{"formula": "bare Cu(100) substrate", "case": "ordered monolayer of the phosphonic acid C8H19O3P (R-PO(OH)2 → RPO3* + H2, R = octyl), 4.51 molecules/nm², 2 per cell", "xc": "optB88-vdW on rev-vdW-DF2 geometries", "remark": "not checked against measurements; noisy by about 0.05 eV", "surface work function prior to functionalisation [eV]": 4.83}
{"formula": "bare Mo(110) substrate", "case": "ordered monolayer of the carboxylic acid C9H18O2 (R-COOH → RCOO* + ½ H2, R = octyl), 4.77 molecules/nm², 1 per cell", "xc": "rev-vdW-DF2", "remark": "not checked against measurements", "surface work function prior to functionalisation [eV]": 4.83}